r²SCAN on r²SCAN+rVV10 geometries run on clean amorphous InGaZnO4, surface In atom (bonded to 3 O, and to O of the adsorbate; 1.5 Å below the adsorbate-free surface's top heavy atom) beside reacted H2O (split into OH (on Ga and In) and H (on O)), coverage 0.86 per nm² (remark: one small patch, and a learned potential made the glass; other products may be lower) finished: Bader charge of In (ground state) = 1.80 e, Bader charge of In (with the core hole, counting its charge) = 2.22 e